As measured, Cu2HgGeS4 (Pmn21) has a band gap of 1.6 eV (high-temperature orthorhombic). When wurtzstannite Cu2HgGeS4 is calculated with r2SCANh, the theoretical band gap is 1.04 eV.

We ran hybrid DFT (HSE06) on Mo4O11 in Pnma and found that its theoretical band gap is 0.00 eV.